Calculated properties

crystal	space group	system	method	remark	result
PdPtGe (100)	I$\bar{4}$m2, no. 119	6.0 Å film	r2SCAN	doubtful: the k-mesh, or the interpolation on it, may be too coarse	work function 4.74 eV
In$_{4}$Ga$_{3}$Te$_{6}$Se	P$\bar{1}$, no. 2	neutral native selenium interstitial (Se$_{\mathrm{i}}$), 28-atom cell	LDA	-	DOS near E$_{F}$ (about ±0.4 eV) 0.423 states/eV per atom
Na$_{2}$CrF$_{4}$ (010)	P2$_{1}$/c, no. 14	4.7 Å film	r2SCAN	-	E$_{vac}$ − E$_{VBM}$ 3.40 eV
BaPbAl$_{4}$S$_{8}$	P422, no. 89	-	PBEsol	-	formation energy -1.23 eV atom⁻¹